Computed values

crystal  symmetry  system  method  remark  ΔE_f [eV]
CuCr2S4 (copper thiochromite)  I41/amd, tetragonal  neutral Cu vacancy, 28 atoms per supercell, pure elements as reference  vdW-DF-C09  doubtful: it includes the strain energy of another functional's geometry  0.85
Mo4AlCP2  P-3m1, trigonal  neutral Mo vacancy (next to 3 C), 32 atoms per supercell, pure elements as reference  DFT-PBE  -  0.70
tetragonal NaTaO3  P4/mbm  neutral H interstitial, 30-atom cell, from the pure elements  DFT (LDA)  -  2.73
LiIn  Pm-3m  neutral N interstitial, 32-atom cell, Li-rich  DFT-PBEsol  -  0.82